Calculated properties

We ran DFT-r2SCAN on the O_N defect in Na2NBr (space group P-6m2, hexagonal) (1/8 substitution) and found that its DOS near E_F (about ±0.4 eV) is 0.318 states/eV per atom.
We ran DFT-PBEsol on AgCuIn4 (space group I422) and found that its DOS near E_F (about ±0.4 eV) is 0.373 states/eV per atom.
We ran DFT-PBEsol on perovskite CaNiH3 (remark: doubtful) and found that its DOS near E_F (about ±0.4 eV) is 0.195 states/eV per atom.
We ran DFT-PBEsol on the Bi_Mg defect in MgHf2N3I (space group P4/mmm, tetragonal) (1/4 substitution) and found that its DOS near E_F (about ±0.4 eV) is 0.253 states/eV per atom.